First-principles data

[transition-state theory on optB88-vdW//r2SCAN+rVV10 (no better than guessing on published processes)] bare W(110) versus amorphous Si3N4 with 4.3 NH2 and 4.3 NH per nm², initial uptake of TaCl5 with no inhibitor, precursor pressure of 10 Pa (remark: r2SCAN+rVV10 missed its lab check on sticking probabilities; first steps on ideal surfaces, not a film's selectivity; one patch of a glass that a learned potential made; the slab has a lower form; this approach missed its lab check on selectivity; uptake on W(110) may be too high): base-10 logarithm of the uptake rate on W(110) relative to Si3N4 at 250 °C = 0.0, base-10 logarithm of the uptake rate on W(110) relative to Si3N4 at 400 °C = 0.0, base-10 logarithm of the uptake rate on W(110) relative to Si3N4 at 550 °C = 0.1
[rev-vdW-DF2//r2SCAN+rVV10] PhSH adsorbed on amorphous HfO2 with 6.7 OH per nm², coverage 0.84 per nm², intact (remark: not checked against measurements; one small patch, and a learned potential made the glass): Ead (negative values indicate attraction to the surface) = -0.89 eV
[r2SCAN] substitutional Cl at the O site in a-InGaZnO with In:Ga:Zn = 1:4:1, in place of an O atom that had three Ga neighbors at 1.83, 1.92 and 2.15 Å, Fermi level at the bottom of the conduction band, with 1/2 Cl2 and 1/2 O2 as references (remark: a learned potential made the glass; not checked against measurements; one site in one model; in a larger cell the conduction band may take its electrons; includes a lasting rearrangement of the glass): defect formation energy, q = -1 = 3.38 eV
[r2SCAN+rVV10] rutile-phase TiO2 containing 2 Y in place of Ti and 1 vacant O site per 8 formula units, coherent epitaxial (101) film on MoO2, most stable of the arrangements tested, P1 structure, in the ideal rutile frame (remark: this method missed its lab check; r2SCAN+rVV10 missed a lab check of how strain shifts anatase's soft mode; undoped rutile TiO2 comes out much too soft): soft-mode frequency along the a axis = 252 cm⁻¹, soft-mode frequency ωs in the b direction = 252 cm⁻¹, soft phonon frequency for polarization along c = 123 cm⁻¹, ratio of the soft-mode dielectric strength to the ionic permittivity along a = 0.28, ratio of the soft-mode dielectric strength to the ionic permittivity along b = 0.31, soft-mode fraction of the ionic dielectric constant along c = 0.27